Calculated properties

Within DFT-PBEsol, CsRbPb2Cl3IBr2 (Pmm2) is found to have a hole effective mass (harmonic mean over directions) of 0.195 mₑ and a highest Gamma-point phonon wavenumber of the calculated cell of 211.2 cm^-1.
Within DFT-PBEsol, Lu2TaNbO8 (P2) is found to have a hole effective mass (harmonic mean over directions) of 1.725 mₑ.